Computed values

Crystal; Functional; Mo-N distance in the transition state (breaking bond) [Å]; Magnitude of the transition state's imaginary frequency (rigid slab) [cm-1]; Net Bader charge on the adsorbate in the transition state [e]; Zero-point correction to the forward barrier [eV]
reaction Mo((CH3)3CN)(N(CH3)2)* → Mo((CH3)3CN)* + N(CH3)2* on Mo/Si-terminated tetragonal MoSi2(110); rev-vdW-DF2; 3.04; 150; -0.78; -0.06